Task: estimate the r2SCAN result for a neutral Si vacancy in TiNbSi2As2 (P4mm) (24-atom cell, from the pure elements).
Answer: formation energy 2.08 eV

Task: estimate the PBEsol result for the (010) surface of Mg2Cd3Se2Te3 (Imm2) (thickness t = 6.7 Å).
Answer: theoretical smallest direct gap 1.490 eV

Q: What does PET-MAD-S 1.6 (machine-learned potential) give for Hf3Ti5Zn2 (Amm2)?
A: The bulk modulus is 97 GPa.

Task: estimate the r2SCAN result for Cl replacing Te (site 3 of 3) in Ag2AlTe3 (Cc) (1 out of 18).
Answer: lattice constant a 7.729 Å, lattice constant b 13.49 Å, lattice constant c 7.541 Å, mean distance from the doped site to its 4 nearest neighbours 2.960 Å and change in volume per atom 0.370 %

Task: estimate the HSEsol result for Co2NiCuAl4 (Amm2).
Answer: density of states within about 0.4 eV of the Fermi level 0.288 states/eV per atom

Task: estimate the r2SCAN result for Ti3Ni2Pt2Bi4 (C2).
Answer: electron effective mass 0.65 m_e

Task: estimate the r2SCAN result for the (001) surface of Rb4KF5 (I4/m) (thickness t = 11.1 Å).
Answer: surface energy 0.19 J/m2

Q: What does PBEsol give for the (101) surface of CeCuOTe (P4/nmm) (thickness t = 11.1 Å)?
A: The magnetic moment is 0.25 μB/atom.

Q: What does AM05 give for the (001) surface of Mo2VO6 (P4_2/mnm) (thickness t = 4.2 Å)?
A: The largest spin moment on one atom is 2.419 μB.

Task: estimate the PET-OMAD-S (machine-learned potential) result for Zr2NbSi2 (P4/mbm).
Answer: bulk modulus 140 GPa

Task: estimate the LDA result for a (100) film of InP (about 14 Å thick, with N for the outermost P).
Answer: ionization potential 5.19 eV

Q: What does HSE06 give for CdAl4As4Se (Cm) (remark: doubtful)?
A: The electron effective mass is 0.34 m_e.

Q: What does HSE06 give for C replacing O (site 1 of 4) in grossite (CA2) (1 out of 28)?
A: The lattice constant a is 13.08 Å, the lattice constant b is 8.896 Å, the lattice constant c is 5.431 Å, the mean distance from the doped site to its 2 nearest neighbours is 1.935 Å and the change in volume per atom is 1.411 %.

Q: What does PBEsol give for the (11-20) surface of MgGa (P-6m2) (thickness t = 6.3 Å)?
A: The theoretical band gap is 0.00 eV.

Task: estimate the SevenNet-l3i5 (machine-learned potential) result for Au5Ag4In2 (Pbam).
Answer: lowest optical phonon at the zone centre (negative if imaginary) 16.15 cm⁻¹

Task: estimate the LDA result for a thin film exposing the (001) face of FeCo6Ni2 (about 10 Å thick, orientation given in the ordered crystal's axes, with manganese in place of the outermost cobalt).
Answer: magnetic moment 1.80 μB/atom

Task: estimate the PBEsol+D3 result for InGa4PAs4 (Imm2) (remark: doubtful: it includes the strain energy of another functional's geometry).
Answer: formation energy -0.30 eV/atom

Q: What does PBEsol give for Gd4PdGa12 (Im-3m)?
A: The lattice constant a is 8.538 Å.

Q: What does LDA give for the (010) surface of In3Al2PSb4 (Cm) (thickness t = 8.8 Å)?
A: The ionization potential is 4.87 eV.

Task: estimate the r2SCAN result for Ta replacing vanadium in Ti2VFe (P4/mmm) (1 out of 8).
Answer: lattice constant a 2.950 Å, lattice constant c 6.466 Å, mean distance from the doped site to its 14 nearest neighbours 2.882 Å and change in volume per atom 1.175 %

Task: estimate the MACE-MPA-0 (machine-learned potential) result for MgHf5Ni6 (Immm).
Answer: shear modulus (Hill average) 39.83 GPa, Young's modulus (Hill average) 107.5 GPa, highest zone-centre vibration of the computed cell 249.6 cm⁻¹, Poisson's ratio (Hill average) 0.350, longitudinal speed of sound in a polycrystal 3.972 km/s and transverse speed of sound in a polycrystal 1.909 km/s

Task: estimate the HSE06 result for the (110) surface of Pt4NiAg (P4/mmm) (thickness t = 7.8 Å).
Answer: density of states within about 0.2 eV of the Fermi level 0.377 states/eV per atom, spin polarisation near the Fermi level -8.80 % and largest spin moment on one atom 1.430 μB

Task: estimate the HSE06 result for Ta2MoCrN4 (P-6m2) (remark: doubtful: it includes the strain energy of another functional's geometry).
Answer: formation energy -0.48 eV/atom

Q: What does r2SCAN give for Cr substituting for Re in NaReF6 (Fm-3m) (1 in 4) (remark: doubtful: the run may have ended in a false, metastable or unconverged electronic or spin state)?
A: The mean distance from the doped site to its 6 nearest neighbours is 1.813 Å.

Q: What does HSE06 give for the (100) surface of GaAlNAs (Pmn2_1) (thickness t = 13.9 Å) (remark: doubtful: it includes the strain energy of another functional's geometry)?
A: The surface energy is 0.44 J/m2.

Q: What does PBEsol give for a neutral Ni-on-Sb antisite defect in NiSbO2 (C222_1) (calculated in a cell of 32 atoms)?
A: The density of states within about 0.4 eV of the Fermi level is 0.320 states/eV per atom, the spin polarisation near the Fermi level is -39.38 %, the net spin moment of the cell is 11.03 μB and the largest spin moment on one atom is 1.269 μB.

Q: What does r2SCAN give for a neutral Mg vacancy (site 2 of 3) in Sr2Mg4SnGe3 (P-4m2) (30-atom cell, from the pure elements)?
A: The formation energy is 2.32 eV.

Q: What does HSE06 give for Rb2FeI4 (P2_1) (remark: doubtful)?
A: The theoretical widest gap near the Fermi level is 3.378 eV.

Task: estimate the LDA result for the (11-20) surface of ZnSnSbBi (R3m) (thickness t = 4.5 Å).
Answer: ionization potential 4.91 eV

Task: estimate the r2SCAN result for Nb substituting for Zr (site 3 of 6) in Zr6O11 (Pmm2) (16.7% Nb).
Answer: net spin moment of the cell 1 μB and largest spin moment on one atom 0.627 μB

Task: estimate the r2SCAN result for a neutral Zn interstitial in MgCdZnO3 (P63mc) (48-atom cell) (remark: doubtful).
Answer: net spin moment of the cell 0.203 μB and largest spin moment on one atom 0.010 μB

Task: estimate the BEEF-vdW result for Zr5Ge2Sb (Fmmm).
Answer: density of states within about 0.4 eV of the Fermi level 0.900 states/eV per atom